the transition state of the gas-phase protolysis Ti(OH)3Br + H2O → Ti(OH)4 + HBr (singlet path) was studied in ωB97X-D3(BJ), where its magnitude of the imaginary frequency equals 476 cm-1 and its total Hirshfeld charge on the first reactant's atoms equals -0.03 e. Within ωB97X-D3(BJ), the transition state of the gas-phase ligand exchange Ti(N(CH3)2)3Cp + Al(CH3)3 → Ti(N(CH3)2)2(CH3)Cp + Al(N(CH3)2)(CH3)2 (via the spin-singlet route) is found to have a magnitude of the imaginary frequency of 41 cm-1 and a total Hirshfeld charge on the first reactant's atoms of 0.18 e. Within ωB97X-D3(BJ), the saddle point (TS) located for the gas-phase silylation Zr(N(CH$_{3}$)$_{2}$)4 + Si$_{2}$H$_{6}$ → Zr(N(CH$_{3}$)$_{2}$)3(SiH$_{3}$) + SiH$_{3}$N(CH$_{3}$)$_{2}$ (via the spin-singlet route) is found to have a magnitude of the imaginary frequency of 220 cm-1, a Zr-Si distance (additional bond between the two reactants) of 2.86 Å, a Zr-Si Mayer bond order (additional bond between the two reactants) of 0.27, a Zr-H distance (additional bond between the two reactants) of 2.43 Å, a Zr-H Mayer bond order (additional bond between the two reactants) of 0.15 and a total Hirshfeld charge on the first reactant's atoms of 0.15 e. Within B3LYP-D4/C-PCM, the second transition state in the aqueous cleavage of the Zn-O bond of Zn(OH)(H2O)2-OIn(OH)2(H2O) (a cluster model of an oxide of In, Ga, Zn or Sn, such as IGZO or ITO) by F⁻ (3 further explicit waters, etchant at 1 mol/L, a path on which the metal first binds the new group; at this point: Zn-O breaks) is found to have a magnitude of the imaginary frequency of 105 cm-1. the SnH$_{2}$Cl$_{2}$ + H$_{2}$ → SnH$_{3}$Cl + HCl TS (protolysis, gas phase) (via the spin-singlet route) was studied in ωB97X-D3(BJ), where its magnitude of the imaginary frequency equals 1014 cm-1, its Sn-H distance (additional bond between the two reactants) equals 2.08 Å, its Sn-H Mayer bond order (additional bond between the two reactants) equals 0.18 and its total Hirshfeld charge on the first reactant's atoms equals -0.06 e. Within ωB97X-D3(BJ), the transition state of the gas-phase protolysis Pt(CH3)2(cod) + PH3 → Pt(CH3)(PH2)(cod) + CH4 (singlet path, step 2 of 2; cod: 1,5-cyclooctadiene) is found to have a magnitude of the imaginary frequency of 884 cm-1, a Pt-H distance (additional bond between the two reactants) of 1.60 Å, a Pt-H Mayer bond order (additional bond between the two reactants) of 0.58 and a total Hirshfeld charge on the first reactant's atoms of 0.23 e. Within ωB97X-D3(BJ), the transition state of the gas-phase ligand exchange Pt(CH$_{3}$)$_{2}$(CO)$_{2}$ + SiH$_{3}$N(CH$_{3}$)$_{2}$ → Pt(N(CH$_{3}$)$_{2}$)(CH$_{3}$)(CO)$_{2}$ + SiH$_{3}$CH$_{3}$ (via the spin-singlet route) is found to have a magnitude of the imaginary frequency of 305 cm-1 and a total Hirshfeld charge on the first reactant's atoms of 0.12 e. the transition state of the gas-phase ligand exchange MoO2I2 + Al(N(CH3)2)3 → MoO2(N(CH3)2)I + Al(N(CH3)2)2I (singlet path, step 1 of 2) was studied in ωB97X-D3(BJ), where its magnitude of the imaginary frequency equals 57 cm-1 and its total Hirshfeld charge on the first reactant's atoms equals -0.14 e. the transition state of the gas-phase silylation Pt(CH3)2(cod) + SiHCl3 → Pt(SiCl3)(CH3)(cod) + CH4 (singlet path, step 2 of 2; cod: 1,5-cyclooctadiene) was studied in ωB97X-D3(BJ), where its magnitude of the imaginary frequency equals 890 cm-1, its Pt-H distance (additional bond between the two reactants) equals 1.60 Å, its Pt-H Mayer bond order (additional bond between the two reactants) equals 0.59 and its total Hirshfeld charge on the first reactant's atoms equals 0.26 e. Within ωB97X-D3(BJ), the transition state of the gas-phase protolysis TaHCp2(OH)2 + H2O → TaCp2(OH)3 + H2 (via the spin-singlet route) is found to have a magnitude of the imaginary frequency of 1100 cm-1, a Ta-H distance (additional bond between the two reactants) of 2.05 Å, a Ta-H Mayer bond order (additional bond between the two reactants) of 0.20 and a total Hirshfeld charge on the first reactant's atoms of 0.08 e. the transition state of the gas-phase protolysis TaClI4 + HCl → TaCl2I3 + HI (singlet path) was studied in ωB97X-D3(BJ), where its magnitude of the imaginary frequency equals 627 cm-1 and its total Hirshfeld charge on the first reactant's atoms equals 0.03 e. Within ωB97X-D3(BJ), the transition state of the gas-phase ligand exchange Rh(EtCp)(chd) + AlCl3 → Rh(chd)Cl + Al(EtCp)Cl2 (singlet path, step 1 of 2; chd: 1,3-cyclohexadiene) is found to have a magnitude of the imaginary frequency of 67 cm-1 and a total Hirshfeld charge on the first reactant's atoms of 0.37 e. the transition state of the gas-phase oxygen transfer RhH(PF3)3 + N2O → RhH(O)(PF3)3 + N2 (triplet path, step 2 of 2) was studied in ωB97X-D3(BJ), where its magnitude of the imaginary frequency equals 647 cm-1, its total Hirshfeld charge on the first reactant's atoms equals 0.38 e and its net spin population on the first reactant's atoms equals 1.00. Within ωB97X-D3(BJ), the transition state of the gas-phase protolysis NbH3Cp2 + CH3OH → NbH3(CH3O)Cp + CpH (via the spin-singlet route) is found to have a magnitude of the imaginary frequency of 1072 cm-1 and a total Hirshfeld charge on the first reactant's atoms of -0.01 e. the transition state of the gas-phase abstraction Ir(acac)(cod) + CH3 → Ir(cyclo[CH2CH2CHCHCH2CHCHCH])(acac) + CH4 (doublet path; acac: acetylacetonate, cod: 1,5-cyclooctadiene) was studied in ωB97X-D3(BJ), where its magnitude of the imaginary frequency equals 1597 cm-1, its total Hirshfeld charge on the first reactant's atoms equals 0.03 e and its net spin population on the first reactant's atoms equals 0.46. the transition state of the gas-phase protolysis Sc(acac)3 + HI → Sc(acac)2I + Hacac (singlet path, step 1 of 2; Hacac: acetylacetone (enol), acac: acetylacetonate) was studied in ωB97X-D3(BJ), where its magnitude of the imaginary frequency equals 596 cm-1 and its total Hirshfeld charge on the first reactant's atoms equals 0.22 e. Within ωB97X-D3(BJ), the transition structure for formation of SnH(CH$_{3}$)$_{3}$ and GeH$_{3}$CH$_{3}$ via gas-phase ligand exchange of Sn(CH$_{3}$)$_{4}$ with GeH$_{4}$ (via the spin-singlet route) is found to have a magnitude of the imaginary frequency of 449 cm-1, a Sn-Ge distance (additional bond between the two reactants) of 2.95 Å, a Sn-Ge Mayer bond order (additional bond between the two reactants) of 0.30 and a total Hirshfeld charge on the first reactant's atoms of 0.04 e. Within ωB97X-D3(BJ), the transition structure for formation of In(CH$_{3}$)$_{2}$F and SiF$_{3}$CH$_{3}$ via gas-phase ligand exchange of In(CH$_{3}$)$_{3}$ with SiF$_{4}$ (via the spin-singlet route) is found to have a magnitude of the imaginary frequency of 193 cm-1 and a total Hirshfeld charge on the first reactant's atoms of 0.18 e. the transition state of the gas-phase ligand exchange SiH2I2 + Al(N(CH3)2)3 → SiH2IN(CH3)2 + Al(N(CH3)2)2I (via the spin-singlet route) was studied in ωB97X-D3(BJ), where its magnitude of the imaginary frequency equals 31 cm-1 and its total Hirshfeld charge on the first reactant's atoms equals 0.18 e. the transition state of the gas-phase protolysis Ir(hfac)(CO)2 + HCl → IrCl(CO)2 + Hhfac (singlet path; Hhfac: hexafluoroacetylacetone (enol), hfac: hexafluoroacetylacetonate) was studied in ωB97X-D3(BJ), where its magnitude of the imaginary frequency equals 104 cm-1 and its total Hirshfeld charge on the first reactant's atoms equals -0.19 e. Within ωB97X-D3(BJ), the transition state of the gas-phase reaction Mo(N(CH3)2)4 + cyclo[NHSiH2NHSiH2] → Mo(cyclo[NSiH2NHSiH2])(N(CH3)2)3 + HN(CH3)2 (singlet path; second reactant: a molecular model of a silazane ring of two Si; surface modeled: silicon nitride) is found to have a magnitude of the imaginary frequency of 1162 cm-1 and a total Hirshfeld charge on the first reactant's atoms of 0.19 e. the transition state of the gas-phase reaction MoH2Cp2 + Si(NH2)4 → MoH(NHSi(NH2)3)Cp2 + H2 (singlet path; second reactant: a molecular model of an amino group; surface modeled: silicon nitride) was studied in ωB97X-D3(BJ), where its magnitude of the imaginary frequency equals 565 cm-1, its Mo-H distance (additional bond between the two reactants) equals 2.42 Å, its Mo-H Mayer bond order (additional bond between the two reactants) equals 0.14 and its total Hirshfeld charge on the first reactant's atoms equals -0.06 e. Within ωB97X-D3(BJ), the transition state of the gas-phase ligand exchange AlH(CH3CH(CH3)O)(CH3) + SiH4 → AlH2(CH3CH(CH3)O) + SiH3CH3 (via the spin-singlet route) is found to have a magnitude of the imaginary frequency of 382 cm-1, a Al-Si distance (additional bond between the two reactants) of 2.62 Å, a Al-Si Mayer bond order (additional bond between the two reactants) of 0.33 and a total Hirshfeld charge on the first reactant's atoms of 0.03 e. the transition structure for formation of GeH$_{3}$Cl and AlH(CH$_{3}$)$_{2}$ via gas-phase ligand exchange of GeH$_{4}$ with Al(CH$_{3}$)$_{2}$Cl (via the spin-singlet route) was studied in ωB97X-D3(BJ), where its magnitude of the imaginary frequency equals 232 cm-1, its Ge-Al distance (additional bond between the two reactants) equals 3.04 Å, its Ge-Al Mayer bond order (additional bond between the two reactants) equals 0.17 and its total Hirshfeld charge on the first reactant's atoms equals 0.05 e. the ReF$_{6}$ + HCl → ReClF$_{5}$ + HF TS (protolysis, gas phase) (on the doublet potential energy surface) was studied in ωB97X-D3(BJ), where its magnitude of the imaginary frequency equals 614 cm-1, its total Hirshfeld charge on the first reactant's atoms equals -0.12 e and its net spin population on the first reactant's atoms equals 1.00. Within ωB97X-D3(BJ), the transition state of the gas-phase ligand exchange Ti(CH3)2Cp2 + SiH2Cl2 → Ti(CH3)Cp2Cl + SiH2ClCH3 (via the spin-singlet route) is found to have a magnitude of the imaginary frequency of 96 cm-1 and a total Hirshfeld charge on the first reactant's atoms of 0.55 e. Within ωB97X-D3(BJ), the transition structure for formation of RuOF$_{3}$I and AlFI$_{2}$ via gas-phase ligand exchange of RuOF$_{4}$ with AlI$_{3}$ (step 2 of the 2-step path with 2S+1 = 1) is found to have a magnitude of the imaginary frequency of 104 cm-1, a F-Al distance (additional bond between the two reactants) of 2.28 Å, a F-Al Mayer bond order (additional bond between the two reactants) of 0.19 and a total Hirshfeld charge on the first reactant's atoms of -0.09 e. the transition structure for formation of WOClF$_{3}$ and BCl$_{2}$F via gas-phase ligand exchange of WOF$_{4}$ with BCl$_{3}$ (step 2 of the 2-step path with 2S+1 = 1) was studied in ωB97X-D3(BJ), where its magnitude of the imaginary frequency equals 110 cm-1 and its total Hirshfeld charge on the first reactant's atoms equals 0.07 e. Within ωB97X-D3(BJ), the transition structure for formation of InH$_{2}$Cl and SiH$_{3}$Cl via gas-phase ligand exchange of InHCl$_{2}$ with SiH$_{4}$ (via the spin-singlet route) is found to have a magnitude of the imaginary frequency of 359 cm-1, a In-Si distance (additional bond between the two reactants) of 3.10 Å, a In-Si Mayer bond order (additional bond between the two reactants) of 0.18 and a total Hirshfeld charge on the first reactant's atoms of 0.01 e. Within ωB97X-D3(BJ), the transition state of the gas-phase reaction Hf(CH3O)(MeCp)2(CH3) + HOSiH2OSiH2OH → Hf(OSiH2OSiH2OH)(CH3O)(MeCp)(CH3) + MeCpH (singlet path, step 1 of 2; path: direct proton transfer from the second OH; second reactant: a molecular model of a pair of neighbouring silanols; surface modeled: silica; MeCpH: 1-methylcyclopentadiene) is found to have a magnitude of the imaginary frequency of 1205 cm-1, a Hf-O distance (additional bond between the two reactants) of 2.21 Å, a Hf-O Mayer bond order (additional bond between the two reactants) of 0.49, a C-H distance (additional bond between the two reactants) of 1.92 Å, a C-H Mayer bond order (additional bond between the two reactants) of 0.13 and a total Hirshfeld charge on the first reactant's atoms of -0.02 e. Within ωB97X-D3(BJ), the transition state of the gas-phase oxidative addition Mo(EtCp)2 + HCl → MoH(EtCp)2Cl (via the spin-triplet route) is found to have a magnitude of the imaginary frequency of 607 cm-1, a total Hirshfeld charge on the first reactant's atoms of 0.40 e and a net spin population on the first reactant's atoms of 1.85. the transition state of the gas-phase protolysis TiF2I2 + HF → TiF3I + HI (singlet path) was studied in ωB97X-D3(BJ), where its magnitude of the imaginary frequency equals 768 cm-1 and its total Hirshfeld charge on the first reactant's atoms equals 0.05 e.